Formula; Space group; System; Method; Result; experimental value
monoclinic RuCaSiSe5; Pc, no. 7; -; r2SCAN; "D_calc 4.80 g/cc; signed distance to the hull of all other phases (positive above) 70 meV atom⁻¹; cohesive energy 4.12 eV per atom; total density of states (TDOS) at EF 0.04 per eV per atom"; -
hexagonal Mn3TiHfSiH3; P63mc, no. 186; -; PBEsol; "D_calc 8.03 g/cc; signed distance to the hull of all other phases (positive above) 64 meV atom⁻¹; total density of states (TDOS) at EF 0.45 per eV per atom"; -
ZrNb2O7; Pnna; -; r2SCAN+rVV10; "D_calc 5.27 g/cc; signed distance to the hull of all other phases (positive above) 41 meV atom⁻¹; cohesive energy 7.10 eV per atom"; -
triclinic Mg2Gd2O5; P-1, no. 2; -; r2SCAN; "D_calc 6.31 g/cc; signed distance to the hull of all other phases (positive above) 111 meV atom⁻¹; cohesive energy 6.13 eV per atom"; -
La2SiO4; P-1; -; r2SCAN; "D_calc 5.39 g/cc; signed distance to the hull of all other phases (positive above) 98 meV atom⁻¹; cohesive energy 6.71 eV per atom"; -
tetragonal Nb8Ru2Ba4K5O30; P4/m, no. 83; -; r2SCAN; "D_calc 5.58 g/cc; cohesive energy 6.03 eV per atom; total density of states (TDOS) at EF 0.109 per eV per atom"; -
rhombohedral Fe3BaAsO7; R-3m, no. 166; -; r2SCAN+U; "D_calc 3.94 g/cc; signed distance to the hull of all other phases (positive above) 122 meV atom⁻¹"; -
orthorhombic Mo2AlMnNiLi3O8; C222, no. 21; -; r2SCAN+U; "D_calc 5.21 g/cc; signed distance to the hull of all other phases (positive above) 61 meV atom⁻¹"; -
rhombohedral CrAuO2; R-3m, no. 166; -; r2SCAN+U+rVV10; D_calc 9.79 g/cc; -
monoclinic Ti2Te3; C2/m, no. 12; -; r2SCAN+rVV10; "D_calc 6.32 g/cc; signed distance to the hull of all other phases (positive above) 22 meV atom⁻¹; cohesive energy 4.32 eV per atom; total density of states (TDOS) at EF 0.48 per eV per atom"; -
triclinic Zn2Cu3O5; P1, no. 1; -; r2SCAN; "D_calc 6.12 g/cc; signed distance to the hull of all other phases (positive above) 50 meV atom⁻¹; cohesive energy 3.95 eV per atom"; -
tetragonal CuPtTi; I4mm, no. 107; -; r2SCAN; "D_calc 11.80 g/cc; cohesive energy 5.44 eV per atom; total density of states (TDOS) at EF 0.484 per eV per atom"; -
triclinic Ir2Ba2S5; P-1, no. 2; -; r2SCAN; "D_calc 5.85 g/cc; signed distance to the hull of all other phases (positive above) 99 meV atom⁻¹; cohesive energy 4.95 eV per atom"; -
tetragonal VTi2CN2; I4/mmm, no. 139; spin-unpolarized; r2SCAN; "D_calc 5.53 g/cc; cohesive energy 6.67 eV per atom; total density of states (TDOS) at EF 0.392 per eV per atom"; -
Zn3O2Se; P-62m; -; r2SCAN+rVV10; "D_calc 5.22 g/cc; signed distance to the hull of all other phases (positive above) 229 meV atom⁻¹; cohesive energy 3.40 eV per atom"; -
orthorhombic CrCl2; Pnnm, no. 58; -; r2SCAN+rVV10; "D_calc 3.07 g/cc; signed distance to the hull of all other phases (positive above) -32 meV atom⁻¹; cohesive energy 3.57 eV per atom"; density = 2878 kg/m³ (298 K), cohesive energy = 3.58 eV per atom (heats of formation)
triclinic Ba3Sb2P4; P-1, no. 2; -; r2SCAN; "D_calc 4.72 g/cc; signed distance to the hull of all other phases (positive above) 34 meV atom⁻¹; cohesive energy 3.69 eV per atom; total density of states (TDOS) at EF 0.03 per eV per atom"; -
monoclinic AlNa3F6; P21/c, no. 14; -; r2SCAN; "D_calc 3.02 g/cc; signed distance to the hull of all other phases (positive above) -34 meV atom⁻¹; cohesive energy 4.61 eV per atom"; density = 2.97 g/cm³ (cryolite, 298 K)
trigonal AlCu4P2; P3m1, no. 156; -; r2SCAN+rVV10; "D_calc 5.50 g/cc; signed distance to the hull of all other phases (positive above) 63 meV atom⁻¹; cohesive energy 4.11 eV per atom; total density of states (TDOS) at EF 0.19 per eV per atom"; -
orthorhombic SnZr3Ge3; Immm, no. 71; spin-unpolarized; r2SCAN; "D_calc 6.97 g/cc; cohesive energy 5.13 eV per atom; total density of states (TDOS) at EF 0.363 per eV per atom"; -
Mn7SF12; P1; -; r2SCAN+U+rVV10; "D_calc 3.90 g/cc; signed distance to the hull of all other phases (positive above) 96 meV atom⁻¹"; -
triclinic Cu5Si2S; P-1, no. 2; -; r2SCAN; "D_calc 5.88 g/cc; signed distance to the hull of all other phases (positive above) 64 meV atom⁻¹; cohesive energy 4.11 eV per atom; total density of states (TDOS) at EF 0.23 per eV per atom"; -
orthorhombic Au2CaSrAs2; Pnnm, no. 58; -; r2SCAN+rVV10; "D_calc 8.01 g/cc; signed distance to the hull of all other phases (positive above) 10 meV atom⁻¹; cohesive energy 3.99 eV per atom; total density of states (TDOS) at EF 0.03 per eV per atom"; -
orthorhombic AlScTe3; Pnma, no. 62; spin-unpolarized; r2SCAN+rVV10; "D_calc 4.72 g/cc; cohesive energy 4.10 eV per atom"; -